HSE06 hybrid DFT run on CuAu2Sb (Pmmm) (remark: doubtful) finished: density of states within about 0.2 eV of the Fermi energy = 0.298 states/eV per atom, Fermi-surface average of v_F = 12.12 10⁵ m/s
DFT (PBEsol) run on HfNi6Ge6 (P6/mmm) finished: density of states within about 0.4 eV of the Fermi energy = 0.581 states/eV per atom, VRH shear modulus G = 71.92 GPa, isotropic Young's modulus in the Voigt–Reuss–Hill (VRH) scheme = 189.3 GPa, second-order elastic constant C11 = 247.2 GPa, second-order elastic constant C12 = 123.2 GPa, second-order elastic constant C13 = 110.6 GPa